* Ca5Bi6NiO12Cl6 (space group Pm): r²SCAN+rVV10 net magnetization 0.00 μB per atom
* Co5Pd3 (space group P4/mmm): r2SCAN meta-GGA net magnetization 1.34 μB per atom
* Rb2SrBeH6 (space group Fm-3m): r2SCAN meta-GGA net magnetization 0.00 μB per atom
* monoclinic LuZn₃WN₅ (space group P2₁): r2SCAN meta-GGA net magnetization 0.00 μB per atom
* Ta3O4N (space group P63/m): r2SCAN meta-GGA net magnetization 0.00 μB per atom
* Zn3Sb2P4 (space group P21): r²SCAN+rVV10 net magnetization 0.00 μB per atom
* cubic YFeCo₄ (space group F-43m): revTPSS net magnetization 1.43 μB per atom
* KClF4 (space group I4/mcm): r2SCAN meta-GGA net magnetization 0.00 μB per atom
* monoclinic NaCa₆Mn₇Te₁₄ (space group P2/c): r2SCAN meta-GGA net magnetization 0.00 μB per atom
* hexagonal ZnNi₂GeO₅ (space group P6₃/mmc): r²SCAN+U net magnetization 0.00 μB per atom
* orthorhombic In₂SnO₅ (space group Pnma): r²SCAN+rVV10 net magnetization 0.00 μB per atom
* cubic CaGa₂O₄ (space group Fd-3m): r2SCAN meta-GGA net magnetization 0.00 μB per atom
* rhombohedral Fe₂CrRuO₆ (space group R3): r²SCAN+U net magnetization 0.20 μB per atom
* monoclinic CuHg₃AlO₅ (space group P2₁): r2SCAN meta-GGA net magnetization 0.00 μB per atom
* trigonal CdZnSn₂Sb₄ (space group P3m1): r²SCAN+rVV10 net magnetization 0.00 μB per atom
* orthorhombic CuTiS₂ (space group Pmn2₁): r²SCAN+rVV10 (remark: the magnetic order is undecided) net magnetization 0.00 μB per atom
* Fr2Nd2MgCdPo6 (space group Amm2): r²SCAN+rVV10 (remark: 4f moments left out) net magnetization 0.00 μB per atom
* orthorhombic BaCaMgTe₃ (space group Cmcm): r2SCAN meta-GGA net magnetization 0.00 μB per atom
* monoclinic Zr₆Si (space group P2₁/m): r2SCAN meta-GGA net magnetization 0.00 μB per atom
* triclinic SrMnWO₆ (space group P-1): r²SCAN+U (remark: the magnetic order is undecided) net magnetization 0.33 μB per atom
* rhombohedral CoNi₂P₂ (space group R-3m): r²SCAN+rVV10 (remark: the magnetic order is undecided) net magnetization 0.00 μB per atom
* triclinic GeMoO₅ (space group P-1): r²SCAN+rVV10 net magnetization 0.00 μB per atom
* trigonal SrCuSb₂O₅ (space group P-31m): r2SCAN meta-GGA net magnetization 0.00 μB per atom
* SrCuC (space group P-1): r2SCAN meta-GGA (remark: the magnetic order is undecided) net magnetization 0.02 μB per atom
* Hf3O5 (space group P21/m): r2SCAN meta-GGA net magnetization 0.00 μB per atom
* tetragonal Cs₂Au₂Sn (space group P4₂/mmc): r2SCAN meta-GGA net magnetization 0.00 μB per atom
* tetragonal BaMg₂P₂ (space group I4/mmm): HSEsol net magnetization 0.00 μB per atom
* NiN (space group F-43m): r2SCAN meta-GGA net magnetization 0.00 μB per atom
* rhombohedral Ni₂FeSbO₆ (space group R3): PBE0 net magnetization 0.50 μB per atom
* Mn2AlGe2 (space group P4/mmm): r2SCAN meta-GGA net magnetization 0.00 μB per atom
* rhombohedral CrF₃ (space group R-3c): PBE0 net magnetization 0.00 μB per atom
* LaTa2NbN6 (space group P-1): r²SCAN+rVV10 net magnetization 0.00 μB per atom